Computed values

1. a-InGaZnO4 model prepared by cooling at 270 K/ps, O atom (bonded to 2 In and 2 Ga; 2.66 Å from the defect) at an O vacancy holding one H (charge +1; as H on metal; the missing O was bonded to 1 In and 3 Zn; nearest metals Zn at 1.9 Å, Zn at 2.3 Å, In at 2.6 Å, Zn at 2.9 Å and Ga at 3.2 Å): HSE06 on r²SCAN geometries (remark: such values missed their lab check; a learned potential made the glass; includes a lasting rearrangement of the glass) ¹⁷O QCC (C_Q) 4.07 MHz